DFT results

| formula | case | method | remark | result |
|---|---|---|---|---|
| Cu_Ga near the a-Al₂O₃/a-InGa₃Zn₂O₈ interface | 0.4 Å into the amorphous InGa3Zn2O8 from interface 1, at a site bonded to 4 O | HSE06 | one site in one model; a metastable level; the glass itself may hold the carrier; includes a wider rearrangement of the stack | +1/0 trap level above the valence band edge of amorphous InGa₃Zn₂O₈ 0.78 eV; conduction band minimum of amorphous InGa₃Zn₂O₈ minus the (+1/0) charge transition level 2.08 eV; +1/0 trap level above the valence band edge of amorphous Al₂O₃ 0.52 eV; conduction band minimum of amorphous Al₂O₃ minus the (+1/0) charge transition level 4.91 eV |
| Zn_Hf near the a-HfO₂/a-InGa₃Zn₂O₈ interface | 1.3 Å into the amorphous HfO2 from interface 2, at a site bonded to 6 O | r²SCAN | one site in one model; a metastable level in HSE06; the same calculation in HSE06 missed its lab check | 0/-1 trap level above the valence band edge of amorphous InGa₃Zn₂O₈ 0.43 eV |